Computed values

O vacancy with added NH near the interface of SiO2 on the polar faces of 4H-SiC (model 3), 0.8 Å into the amorphous SiO2 from interface 1, the Si face, (0001), of 4H-SiC against SiO2 by HSE (remark: one site in one model; shallow levels aren't counted) → stable charge across the gap of 4H-SiC 0.00 e